DFT results

amorphous AlOF, reaction Al* + 3 F* + SiH4(g) → Al vacancy + AlHF2(g) + SiH3F(g) at a top Al atom (originally bonded to 4 F and 2 O), in a rebuilt form of the surface, 1.39 nm² cell
functional: RPBE//r2SCAN+rVV10
remark: r2SCAN+rVV10 missed its lab check on which materials etch; one site of one small amorphous model
overall ΔE per removed atom: 3.50 eV

NiCl2(10-14), reaction Ni* + 2 Cl* + pyridine(g) → Ni vacancy + NiCl2(py)(g) (py = pyridine) at a top Ni atom (originally bonded to 5 Cl), 1.44 nm² cell
functional: ωB97M-V//r2SCAN+rVV10
remark: not checked against measurements
overall ΔE per removed atom: 2.01 eV

Cl-terminated (1̄11) surface of monoclinic HfO₂ with 9.2 Cl atoms per nm², reaction Hf* + 4 Cl* + DME(g) → Hf vacancy + HfCl4(DME)(g) (DME = 1,2-dimethoxyethane) at a top Hf atom (originally bonded to 4 O and 3 Cl), lateral cell area of 1.31 nm²
functional: RPBE//r2SCAN+rVV10
remark: not checked against measurements; includes the strain of a crowded layer; may include a rearrangement of the surface
overall ΔE per removed atom: -2.73 eV

AlF₃/α-AlF₃(011̄2) with one AlF₃ unit added, reaction Al* + 3 F* + 2 CO(g) → AlF3(CO)2(g) at the added Al atom (originally bonded to 5 F), lateral cell area of 1.92 nm²
functional: r2SCAN+rVV10
remark: not checked against measurements
overall ΔE per removed atom: 2.34 eV

fluorinated α-Al₂O₃(0001) with 15.3 F/nm², reaction Al* + 3 F* + PMe3(g) → Al vacancy + AlF3(PMe3)(g) at a top Al atom (originally bonded to 3 O and 3 F), lateral cell area of 1.37 nm²
functional: r2SCAN+rVV10
remark: not checked against measurements
overall ΔE per removed atom: 3.18 eV

InF₃(011̄2) surface, reaction In* + 3 F* + 2 Ga(NMe2)3(g) → In vacancy + InF(NMe2)2(g) + 2 GaF(NMe2)2(g) at a top In atom (originally bonded to 6 F), lateral cell area of 1.17 nm²
functional: HSE06-D3(BJ)//r2SCAN+rVV10
remark: r2SCAN+rVV10 missed its lab check on which materials etch
overall ΔE per removed atom: 4.34 eV

ZnO (bulk) in P63mc, etch reaction ZnO(s) + 2 HCl(g) + CO(g) → ZnCl2(CO)(g) + H2O(g)
functional: HSE06-D3(BJ)//r2SCAN+rVV10
remark: only r2SCAN+rVV10 has a lab check's verdict
overall ΔE per removed atom: -0.20 eV

pristine β-Ga₂O₃(010), reaction Ga* + 3 HCl(g) + pyridine(g) → Ga vacancy holding 3 H + GaCl3(py)(g) (py = pyridine) at a top Ga atom (originally bonded to 3 O), lateral cell area of 1.37 nm²
functional: r2SCAN+rVV10
remark: not checked against measurements; the surface is metastable, as it has a lower form
overall ΔE per removed atom: -5.51 eV